Simulation summary

Calculations on Ba₂VCrO₅ (Cc, No. 9) with r2SCAN meta-GGA yield a magnetic moment per atom of 0.0 μB/atom.
Calculations on BaPbSn₂O₆ (P4/mmm, No. 123) (-0.8% uniaxial strain parallel to [110]) with MACE-MPA-0 (machine-learned potential) yield a cell volume per atom of 14 A^3/atom.
Calculations on TiW₂HfSi₄ (Pmm2, No. 25) with DFT-LDA yield a theoretical density of 9.798 g/cm³, a ⟨dNN⟩ of 2.564 Å, an a of 2.964 Å, a length of lattice vector b of 7.909 Å, a cell parameter along the c axis of 5.107 Å and a ⟨d⟩ from the Hf site to its 12 NNs of 2.830 Å.
With HSE06@PBE, we obtain for Ag2PbP2O7 (P-1) (-3% uniaxial strain along [100]) a calculated VBM–CBM gap of 3.7 eV.
Calculations on rutile VO₂ (P4₂/mnm, No. 136) (-1.2% uniaxial strain parallel to [001]) with DFT (PBEsol) yield an average lateral strain of 0.336 %.
With DFT (PBEsol), we obtain for ZrGeSi2O8 (P2/m) a directionally averaged hole effective mass (harmonic mean) of 1.520 m_e.
With r2SCAN+rVV10, we obtain for Cr₅S₈ (P3̄m1, No. 164) (at 2 GPa) a near-Fermi-level density of states (DOS, window half-width ≈ 0.4 eV) of 0.330 states/eV per atom, a spin polarisation of the electronic states near the Fermi level of 84.13 % and a max. atomic spin moment ms of 2.935 μB.
With DFT (PBEsol), we obtain for L10 MnGa (P4/mmm, No. 123) ((001)-plane biaxial strain: +0.5%) an a of 2.700 Å, a cell parameter along the c axis of 3.558 Å, a theoretical density of 7.978 g/cm³, a ⟨dNN⟩ of 2.610 Å, a minimum first-shell distance around Mn of 2.610 Å and a distance from manganese to the furthest atom in its first coordination sphere of 2.700 Å.
With DFT (PBE), we obtain for TaW₂HfS₈ (P6̄m2, No. 187) (remark: doubtful: it includes the strain energy of another functional's geometry) a formation energy per atom of -1.0 eV atom⁻¹.
With DFT (PBE), we obtain for CoPtAl₂ (P4/mmm, No. 123) a near-Fermi-level density of states (DOS, window half-width ≈ 0.2 eV) of 0.361 states/eV per atom and a ⟨vF⟩ of 5.961 10⁵ m/s.
With PW91, we obtain for a sheet of WMoTe4 (-0.8% biaxial strain in its plane) a valence band maximum below the vacuum level of 4.8 eV.
Calculations on Hg₂ZnTe₃ (C2, No. 5) (+1% axial strain along [100] at fixed cross-section) with r2SCAN+SOC yield an average electron effective mass of 0.24 m_e.
Calculations on Cd₂Zn₂Se₂TeS (P3, No. 143) with Stillinger-Weber (force field) yield a cell volume per atom of 26 A^3/atom.
With DFT (PBE), we obtain for a sheet of HfSnS4 (on the lattice of TiSnS4) a valence band maximum below the vacuum level of 6.4 eV.
With DFT (PBEsol), we obtain for KLaRu2O6 (P4/mmm) a calculated VBM–CBM gap of 0.0 eV.
With revTPSS, we obtain for Cs₂TaNbO₆ (Fm3̄m, No. 225) a formation energy per atom of -2.3 eV atom⁻¹.